DFT results

The etch step (*Si)2Si(OH)2 + H2O(g) → (*Si)Si(OH)3 + *SiH (H2O breaking the Si-Si back bond; once the site has reacted with 1 H2O) on Si(111):H (1 H per top Si) (cell area 1.15 nm²) was studied in HSE06-D3(BJ)//r2SCAN+rVV10 with a ωB97M-V cluster correction (remark: r2SCAN+rVV10 missed its lab check on barriers), where its E_act (adsorbed reactants → TS) equals 1.33 eV, its TS energy relative to isolated reactants equals 0.90 eV and its backward activation energy E_a,b equals 1.70 eV.
The reaction O-WCl4* + AlMe3 → O-WMeCl3* + AlMe2Cl (ligand swap with a co-reactant; following O-H* + WCl5 → O-WCl4* + HCl; the grafted W is bonded to one O and one OH of the surface) on silanol-terminated SiO2(101) in the α-cristobalite structure, α_OH = 4.9 OH/nm² (single silanols only) (1.63 nm² supercell) was studied in r2SCAN+rVV10 (remark: not checked against measurements), where its barrier height referenced to the adsorbed state equals 0.00 eV, its E_TS relative to separated reactants equals -1.06 eV, its E_a,rev (from adsorbed products) equals 0.91 eV and its overall activation energy, largest rise from any state to a later one, with desorption included equals 1.37 eV.
Within ωB97M-V//r2SCAN+rVV10, the reaction O-[C4H12NSi]* + Mo(NtBu)2(NMe2)2 → O-Mo(NtBu)2(NMe2)* + [C4H12NSi]NMe2 (Mo(NtBu)2(NMe2)2 = bis(tert-butylimido)bis(dimethylamido)molybdenum) at a full inhibitor layer of bis(dimethylamino)dimethylsilane (bound by SiMe2(NMe2)2 + H* → SiC4H12N* + C2H7N; 1.8 per nm²), less one molecule per cell, on non-crystalline Al2O3 with 7.2 surface OH groups per square nanometer (surface cell area 1.11 nm²) (remark: not checked against measurements; an unconfirmed saddle; crowded by its periodic images; one patch of a glass that a learned potential made; other bonds change too; the slab has a lower form) is found to have a surface reaction barrier starting from the adsorbed state of 1.47 eV.
The reaction Si2H6 → SiH2(SiH3)* + H* on clean p(2×2)-reconstructed Si0.5Ge0.5(100) surface with asymmetric dimers (surface cell area 1.22 nm²) was studied in rev-vdW-DF2//r2SCAN+rVV10 (remark: r2SCAN+rVV10 missed its lab check on barriers; a lower path may exist; one random arrangement of the alloy), where its surface reaction barrier starting from the adsorbed state equals 0.27 eV and its E_TS relative to the separated reactants equals -0.26 eV.
Within optB88-vdW//r2SCAN+rVV10, the reaction SiMe2(nOct)(NMe2) → SiMe2(nOct)* + NMe2* (SiMe2(nOct)(NMe2) = (dimethylamino)dimethyl(octyl)silane) on bare Cu(111) slab (surface cell area 1.48 nm²) (remark: r2SCAN+rVV10 missed its lab check on barriers; crowded by its periodic images) is found to have a surface reaction barrier starting from the adsorbed state of 1.94 eV and an E_TS relative to the separated reactants of 0.27 eV.
The reaction RuO2(μ-O)2* + H2 → (RuO2(μ-O)2·H2)* (with its H-H bond parted) on amorphous Si3N4 with 4.3 NH2 and 4.3 NH per nm², carrying the product of RuO4 → RuO4* (with new covalent bonds) (surface cell area 1.16 nm²) was studied in r2SCAN+rVV10 (remark: not checked against measurements; a spin crossing wasn't calculated; its edge-sharing tetrahedra may be unusually reactive; one patch of a glass that a learned potential made; the precursor's own reaction is doubtful; the slab has a lower form), where its surface reaction barrier starting from the adsorbed state equals 0.73 eV and its E_TS relative to the separated reactants equals 0.64 eV.